{"formula": "H-covered GaN(0001) surface", "case": "reaction GeH4(g) + H* → GeH3* + H2(g) (exchange with a surface group; the molecule's H atom bonds to the surface group's H atom, and the rest of the molecule stays on the surface) at a surface Ga atom, H-covered to 0.75 monolayer, 1.05 nm² periodic surface cell", "xc": "r²SCAN+rVV10", "TS distance between the two H atoms that become bonded [Å]": 0.79, "R(Ge-H) in the transition-state geometry, bond broken [Å]": 2.49, "R(Ga-H) in the transition-state geometry, bond broken [Å]": 2.06, "ν_i(TS), lower bound [cm-1]": 208}
{"formula": "substitutional Cr on the W site with an adjacent H adatom in freestanding single-layer 2H-WSe2", "xc": "r²SCAN+rVV10 + SOC", "remark": "the same atoms are lower as another defect; such values missed their lab check", "charge-state transition level (0/1+) referenced to the VBM [eV]": -0.38, "charge-state transition level (0/1+) under the CBM [eV]": 1.79, "(+1/0) transition level referenced to vacuum [eV]": -5.47, "charge-state transition level (1-/0) referenced to the VBM [eV]": 1.12, "charge-state transition level (1-/0) under the CBM [eV]": 0.29, "(0/-1) transition level referenced to vacuum [eV]": -3.97}
{"formula": "Si-O bond-breaking step in wet etching of low-k SiCOH (modeled by the Si(CH3)2(OH)-OH cluster) by aqueous HF2⁻", "case": "3 additional explicit waters, etchant concentration 1 mol/L, associative mechanism, alternative to the lowest-energy path located", "xc": "ωB97M-V/C-PCM//B3LYP-D4", "remark": "this method missed its lab check", "Gibbs free energy of activation ΔG‡ at 25 °C for the greatest climb from the reactants or any previously reached minimum [kJ/mol]": 72.8}
{"formula": "a-In-Ga-O (cation ratio In:Ga = 3:1)", "case": "O atom (bonded to 4 In; 2.74 Å from the defect) at interstitial H (charge -1; as a hydroxyl; nearest metals In at 2.6 Å, In at 2.6 Å, In at 3.2 Å, Ga at 3.2 Å and In at 3.3 Å)", "xc": "DFT (r2SCAN)", "remark": "such values missed their lab check; a learned potential made the glass; it may ionize in a larger cell; metals trap two of the electrons, and in HSE06 such forms are almost never as stable as charge +1", "¹⁷O QCC (C_Q) [MHz]": 1.86, "asymmetry parameter of the nuclear quadrupole interaction": 0.46}